First-principles data

HSE06@PBE predicts that ZnAl₆SiN₈ in Pm (+0.75% (010) biaxial strain) has a theoretical band gap of 4.78 eV.

PBE gives SrCuZnGe₂ in I4̄m2 (+1.5% (001) biaxial strain) a theoretical band gap of 0.00 eV.